DFT results

1. NaLiO2 [Cmmm]: GGA-PBEsol (remark: doubtful: the cell and its end members may not have kept one structure) mixing energy relative to LiO and NaO in the P42/mnm structure 19.83 meV atom⁻¹